Simulation summary

With PBEsol on r2SCAN+rVV10 geometries, we obtain for a substrate-free ZrO2 film 6 cation layers thick, cut parallel to the (001) plane of the antipolar Pbca crystal (indexed on a 10.1 × 5.3 × 5.1 Å cell, bare, doped with 1 Si for Zr per 53 Å² cell, dopants in the outermost cation layer) (remark: the same calculation in r2SCAN+rVV10 missed its lab check) a segregation energy from the film's middle (negative if favorable) of -2.333 eV per Si.
Calculations on a free-standing (101) film of 6 cation layers cut from tetragonal (P42/nmc) HfO2 (indexed on a 3.6 × 3.6 × 5.2 Å cell, with 2 H2O taken up on each face, doped with 1 Si for Hf per 45 Å² cell, dopants in the second cation layer at the face with the lower vacuum level before doping) with r2SCAN on r2SCAN+rVV10 geometries (remark: the same calculation in r2SCAN+rVV10 missed its lab check) yield a segregation energy from the film's middle (negative if favorable) of -0.511 eV per Si.